Computed values

Calculations on a nitrogen-for-arsenic substitution next to a gallium vacancy defect in ZB GaAs (charge -1, spin 1, about Cs symmetry, nucleus: As with 4 Ga at 2.45 to 2.49 Å, 4.09 Å from the atom with the most spin, mean of 2 alike) with HSE (remark: the isotropic part lacks core polarization; in a test radical the isotropic part was over 25% off the all-electron value) yield an isotropic hyperfine coupling to arsenic-75 of 15.5 MHz and a ⁷⁵As dipolar hyperfine coupling A_dip (A∥ = A_iso + 2A_dip) of 7.87 MHz.